According to r²SCAN, HfMn4Si3 (Cmcm) (element: N) has a mean binding energy of N in the voids of 1.32 eV, a swelling on filling with N of 2.8 %, an energy above rivals once filled with N of 137 meV per atom and a size of the change of volume for each N atom added of 3 Å³.